DFT results

| compound | symmetry | case | functional | result |
|---|---|---|---|---|
| Hg4Te3Se | P-43m | - | Stillinger-Weber (force field) | bulk modulus 44 GPa |
| InAlAsSb | Pmm2 | at p = 0.5 GPa | HSE06 | theoretical band gap 0.8 eV |
| ordered Cs0.5K1.5Te | P-4m2 | - | r2SCAN | hole effective mass (harmonic mean over directions) 2.174 m0 |
| MgAg2SiS4 | I-42m | - | vdW-DF2 | hole effective mass (harmonic mean over directions) 1.217 m0 |